DFT results

GaSb (space group No. 119), Sn incorporated on the Ga sublattice (Sn$_{\mathrm{Ga}}$), x_Sn = 25% / PBE / lattice constant a: 5.662 Å / c-axis lattice parameter: 3.172 Å / mean distance between the dopant and its 6 nearest neighbours: 3.100 Å / atomic volume change ΔΩ/Ω$_{0}$: 5.317 %
MoSeS (space group No. 164) / PET-MAD-S 1.6+D3(BJ) (machine-learned potential) / atomic volume: 19.2 Å³ per atom
GaAlNAs (space group P3m1), (11-20) surface, 3.6 Å film / PBE / E$_{vac}$ − E$_{VBM}$: 5.46 eV
Pt$_{4}$AlTlP$_{3}$I$_{3}$ (space group No. 156) / PET-OMAD-S (machine-learned potential) / atomic volume: 21.2 Å³ per atom